Calculated properties

gaseous W(CO)3, name: tricarbonyltungsten by ωB97M-V//ωB97X-D3(BJ) -> W 6s character of the excess-electron orbital in the relaxed anion 45 %, W 5d character of the excess-electron orbital in the relaxed anion 11 %, C 2s character of the excess-electron orbital in the relaxed anion 10 %, C 2p character of the excess-electron orbital in the relaxed anion 8 %, fraction of the relaxed anion's excess-electron orbital outside the occupied free-atom shells 24 %, root-mean-square orbital radius r_rms of the excess electron (relaxed anion) 2.0 angstrom
gaseous W(PF3), name: (trifluorophosphine)tungsten by ωB97M-V//ωB97X-D3(BJ) (remark: a ground state's spin is unsure) -> W 6s character of the excess-electron orbital in the relaxed anion 52 %, W 5d character of the excess-electron orbital in the relaxed anion 32 %, P 3p character of the excess-electron orbital in the relaxed anion 4 %, fraction of the relaxed anion's excess-electron orbital outside the occupied free-atom shells 7 %, root-mean-square orbital radius r_rms of the excess electron (relaxed anion) 2.0 angstrom